First-principles data

r²SCAN predicts that Ta2Pd (space group P4/nmm) has a crystal density of 15.33 g/cm³, an energy relative to competing phases of -6 meV per atom, a crystal binding energy relative to isolated atoms of 6.94 eV atom⁻¹ and a N(EF) of 0.80 per eV per atom.

r²SCAN+rVV10 gives tellurium(IV) oxide (TeO2) (space group P21/c, #14) an E_form of -1.1 eV atom⁻¹. Measurements on TeO2 (P41212) find a formation enthalpy of -77.1 kcal/mol (298 K).

r²SCAN+rVV10 predicts that the (010) surface of SrAg2GeS4 (space group I222) has an E_surf of 0.5 J/m2.

r²SCAN gives InAl4 (space group R-3m, #166) an E_form of 0.0 eV atom⁻¹.

r²SCAN gives Pb2Zr2O7 (space group Imma, #74) (no spin) a theoretical energy gap of 0.3 eV.

r²SCAN predicts that KNiCu5AlAs2 (space group R3m, #160) has a rigidity modulus of 31 GPa and an elastic modulus (E) of 81 GPa.

r²SCAN gives L10 MnGa (space group P4/mmm, #123) a net magnetization of 0.0 μB per atom.

GGA-PBEsol gives trilithium vanadate (Li3VO4) (space group I-42m, #121) a rigidity modulus of 36 GPa and an elastic modulus (E) of 92 GPa.

r²SCAN+rVV10 predicts that BeAl2SiN4 (space group I-42m, #121) has a compression modulus of 221 GPa.

r²SCAN gives RuIrSiP (space group Pmn21, #31) a crystal density of 10.63 g/cm³, a crystal binding energy relative to isolated atoms of 6.00 eV atom⁻¹ and a N(EF) of 0.214 per eV per atom.

r²SCAN gives KTlBa5Nb8O26 (space group C2/m, #12) a cell volume per atom of 16 Å3/atom.

HSE predicts that HfGe4O10 (space group Pnnm, #58) has a theoretical energy gap of 4.9 eV.

r²SCAN gives LiCu2Se2 (space group P-421m) (slab: large) a r²SCAN ΔE_ads(H) of 0.24 eV and a r2SCAN Ead(CO) of -0.89 eV.

r²SCAN+rVV10 gives NiGaF7 (space group P-1) a net magnetization of 0.0 μB per atom.

r²SCANh predicts that Sr8AuSn7O24 (space group P-1) has a crystal density of 6.66 g/cm³ and an energy relative to competing phases of 49 meV per atom.

r²SCAN+rVV10 gives CsNaSr2Ru6As6 (space group P4mm) a crystal density of 6.71 g/cm³, an energy relative to competing phases of 22 meV per atom, a crystal binding energy relative to isolated atoms of 4.66 eV atom⁻¹ and a N(EF) of 0.33 per eV per atom.